DFT results

r2SCAN+rVV10 gives Hf(NEtMe)4 adsorbed on bare TiN(111), ending in Ti (adsorbed without dissociation, 0.68/nm²) (remark: this method missed its lab check; the slab's magnetism is unchecked; the slab's magnetism is probably much exaggerated; at best metastable, as a reacted form is lower in r2SCAN+rVV10) an E$_{ad}$ (negative values indicate attraction to the surface) of -3.08 eV.

RPBE//rev-vdW-DF2 gives atomic I adsorbed on Si-terminated tetragonal MoSi2(112) precovered with 6.5 Br per nm² (1.24 nm² cell) (remark: the same calculation in rev-vdW-DF2 missed its lab check on clean surfaces; the surface itself rearranges; the layer has a lower arrangement that the search missed) an adsorption energy, with more negative values meaning stronger binding of -1.30 eV and a shift in adsorption energy vs. the clean surface (positive if weaker) of 1.02 eV.

r2SCAN+rVV10//rev-vdW-DF2 gives NH$_3$ on O-precovered Ru(0001) (13.8 O/nm²) (in-plane cell area 1.02 nm²) (remark: the same calculation in rev-vdW-DF2 missed its lab check on clean surfaces) an adsorption energy, with more negative values meaning stronger binding of -0.89 eV and a shift in adsorption energy vs. the clean surface (positive if weaker) of 0.41 eV.

RPBE//rev-vdW-DF2 gives NiCl$_2$/NiSi$_2$(111) (Si termination, N(CH$_3$)$_2$ precoverage 3.5 nm⁻²) (in-plane cell area 1.15 nm²) (remark: the same calculation in rev-vdW-DF2 missed its lab check on clean surfaces; it may split as it lands) an adsorption energy, with more negative values meaning stronger binding of -1.30 eV and a shift in adsorption energy vs. the clean surface (positive if weaker) of 0.84 eV.